{"compound": "CsRbI2", "space_group": "R-3m", "method": "r²SCAN+rVV10", "formation enthalpy [eV/atom]": -1.7}
{"compound": "indium monoantimonide (InSb)", "space_group": "Pa-3", "method": "r²SCAN+rVV10", "formation enthalpy [eV/atom]": -0.1, "experiment": "InSb (F-43m): formation enthalpy = -30.5 kJ/mol (298.15 K)"}
{"compound": "NaTl4Te2I", "space_group": "I4/mcm", "method": "r²SCAN+rVV10", "formation enthalpy [eV/atom]": -0.6}
{"compound": "Ce2Cr4Al3C3", "space_group": "C2/m", "method": "r2SCAN", "formation enthalpy [eV/atom]": -0.3}